Compound; System; Method; Remark; Result
InGaZnO4 quenched into the amorphous state at 270 K ps⁻¹; "Ga atom (bonded to 4 O; 3.89 Å from the defect) at an O vacancy (charge 0; the missing O was bonded to 2 In and 1 Ga; nearest metals Ga at 1.6 Å, In at 1.7 Å, In at 2.5 Å, In at 3.5 Å and In at 3.5 Å)"; DFT (r2SCAN); "such values missed their lab check; a learned potential made the glass; the sign means little, as η is near 1"; "⁷¹Ga quadrupole coupling C_Q (eQV_zz/h) 17.6 MHz; EFG asymmetry parameter η 0.95"
Ga2O3 (amorphous); "Ga atom (bonded to 5 O; 3.90 Å from the defect) at an O vacancy holding one H (charge -1; as H on metal; the missing O was bonded to 3 Ga; nearest metals Ga at 1.7 Å, Ga at 1.9 Å, Ga at 2.3 Å, Ga at 3.4 Å and Ga at 3.6 Å)"; LAK on r²SCAN geometries; "such values missed their lab check; a learned potential made the glass; metals trap two of the electrons, and in HSE06 such forms are almost never as stable as charge +1"; ⁷¹Ga quadrupole coupling C_Q (eQV_zz/h) -24.6 MHz
In-Ga-O in the amorphous phase (In:Ga at. ratio 2:1); "Ga atom (bonded to 4 O; 2.72 Å from the defect) at an O vacancy holding one H (charge +1; as H on metal; the missing O was bonded to 2 In and 1 Ga; nearest metals In at 2.0 Å, In at 2.1 Å, Ga at 2.8 Å, In at 3.1 Å and Ga at 3.2 Å)"; LAK on r²SCAN geometries; "such values missed their lab check; a learned potential made the glass; includes a lasting rearrangement of the glass"; ⁷¹Ga quadrupole coupling C_Q (eQV_zz/h) -20.2 MHz